DFT results

Pd grown pseudomorphically on Au(100) | RPBE (remark: the same calculation in r2SCAN+rVV10 missed its lab check on wetting; this method wrongly makes the bulk metal magnetic) | energy per atom to add ML 1, referenced to strain-free bulk metal (negative if wetting): 0.24 eV | energy per atom to add ML 2, referenced to strain-free bulk metal: 0.05 eV | energy per atom to add ML 3, referenced to strain-free bulk metal: 0.02 eV | formation energy of the first monolayer per unit area, from the bulk metal and the bare substrate: 0.43 J/m2
interstitial N at the coincidence interface of C54 TiSi2(001) with bcc Ta(110), most stable site, one solute atom per 1.18 nm², matched at 6:15 surface cells, rotated by 10.7°, Ta strained by 1.6% and 0.2%, with a the shortest axis and c the longest | r2SCAN (remark: an idealized interface, with no sites tried inside the Ta) | solute-to-nearest-Ta distance for the N solute: 2.03 Å | solute-to-nearest-Ti distance for the N solute: 2.27 Å | net atomic charge of the N solute (Bader): -1.82 e | nitrogen solute atomic volume from Voronoi analysis: 10.0 Å3
dissociation of adsorbed Al(CH3)I2 into adsorbed Al(CH3)I and I on the Al/Sc-terminated Al3Sc(111) surface | harmonic transition-state theory on rev-vdW-DF2 (remark: this method missed its lab check on barriers) | decadic logarithm of the forward rate coefficient in s⁻¹ at 200 °C: 12.3 | decadic logarithm of the forward rate coefficient in s⁻¹ at 300 °C: 12.4 | decadic logarithm of the forward rate coefficient in s⁻¹ at 400 °C: 12.4 | log10 kb (s⁻¹ per site, unit coverages) at 300 °C: 10.9 | log10 γ at 300 °C, γ = reaction probability per gas-surface collision: 0.0
bare Si(100), with buckled dimers (p(2×2)), band of the rock of CH3 bonded to N (mixed with the rock of CH3 bonded to C; rock of CH2 bonded to C and N; the higher in wavenumber of 2 such; 3 modes per cell) at the reacting site after the step Hf(NEtMe)4 → Hf(NEtMe)3* + NEtMe*, 1.2 nm² cell | PBEsol (remark: the product may have lower forms) | intensity-weighted band center in the harmonic approximation: 1177 cm-1
low-density amorphous InGaZnO4 (5.24 g/cm³), O atom (bonded to 3 In; 3.81 Å from the defect) at an O vacancy holding one H (charge +1; as H on metal; the missing O was bonded to 1 In, 1 Ga and 1 Zn; nearest metals Zn at 1.9 Å, In at 2.2 Å, Zn at 2.7 Å, Ga at 2.9 Å and In at 3.2 Å) | r2SCAN (remark: such values missed their lab check; a learned potential made the glass) | electric quadrupole coupling constant C_Q of the O-17 nucleus: 4.61 MHz | ηQ: 0.66
clean copper (111) surface, reaction [C2H3O2]* + AlMe2(OiPr) → Me* + [C2H3O2]AlMe(OiPr)* (AlMe2(OiPr) = isopropoxodimethylaluminium) at a full inhibitor layer of acetic acid (bound by AcOH → C2H3O2* + ½ H2; 6.7 per nm²), 1.48 nm² surface unit cell, gas-phase pressure of 10 Pa | transition-state theory on r2SCAN+rVV10 (remark: not checked against measurements; a chelated product may be lower; from a constrained structure, not a true saddle; with estimated vibrations) | log10 kr (reverse reaction, kr in s⁻¹) at 250 °C: -4.6
Al2SiO5 in non-crystalline form, reaction Si-O + H2O → Si-OH + H-O of one molecule with one Si-O bond, for one 1.61 Å Si–O bond chosen for a low-energy transition state, attacked Si bonded to 4 O, leaving O bonded to 1 Si and 1 Al with a bond angle of 122° | transition-state theory on r2SCAN+rVV10 (remark: not checked against measurements; a learned potential made the glass; other bonds change too; may be several orders of magnitude too high; the search is unsure in glasses with a metal; the attacked bond doesn't fully break; no tunnelling or back reaction) | reaction rate per bond at 25 °C in equilibrium with a gas reservoir at 1 bar (log10 of the value in s⁻¹): 9.1
model native oxide of Cu: Cu2O(100), bridging OH coverage 5.6 per nm², reaction [C2H3O2]* + HfCl4 → Cl* + [C2H3O2]HfCl3* at a full inhibitor layer of acetic acid (bound by AcOH + OH* → C2H3O2* + H2O; 5.6 per nm²), less one molecule per cell,, surface cell area 1.43 nm² | optB88-vdW//r2SCAN+rVV10 (remark: not checked against measurements) | reaction energy from the separated reactants to the adsorbed products: -1.16 eV
gaseous (CF3)2CHOH, name: hexafluoroisopropanol | ωB97M-V//ωB97X-D3(BJ) (remark: not checked against measurements) | AEA (anion rearranges): 0.15 eV
clean Si(001)-(2×1) apart from the reaction site, reaction F* + H* → HF(g) (recombinative desorption) at the two atoms of one dimer (Ge-F and Ge-H), 2.36 nm² supercell | rev-vdW-DF2//r2SCAN+rVV10 (remark: not checked against measurements) | ΔE_rxn (separated products): 1.31 eV | surface reaction energy excluding product desorption: 1.09 eV | energy of desorption of the gaseous product: 0.22 eV
gaseous trimethoxy(methyl)silane (SiMe(OMe)3), Si atom (bonded to 3 O and C), in the isolated-molecule limit | r2SCAN on r2SCAN+rVV10 geometries | net Bader charge of the silicon atom in the ground state: 3.10 e | Bader charge on Si in the core-hole state, including the charge of the hole: 3.01 e
Pca2₁ HfO2 with 6.25% Si on the cation sites, (111) thin film, in-plane biaxial strain +1%, one Hf30Si2O64 quasirandom supercell, homogeneous ferroelectric switching with the path passing through the tetragonal polymorph | r2SCAN (remark: not checked against measurements; the tetragonal structure is distorted) | energy barrier to polarisation reversal, ΔEb: 15.5 meV per formula unit | energy of the switched state relative to the initial state, with the dopant sites unchanged: -2.0 meV per formula unit | c-axis spontaneous polarization, half the polarization change on switching: 33.0 μC/cm2